Computed values

When chalcopyrite CuGaTe2 (space group I-42d) (bands: hse06, direction: fastest, kelvin: 300, field: 20, length: 50, height: 0.45) is calculated with ensemble Monte Carlo (on r2SCAN's valleys corrected by HSE06, with an input set by hand) (remark: with an input chosen by hand), the mean velocity of electrons over their first 50 nm at 20 kV/cm is 2.00 10⁷ cm/s and the electron mobility along the field by Monte Carlo is 4200 cm²/(V s).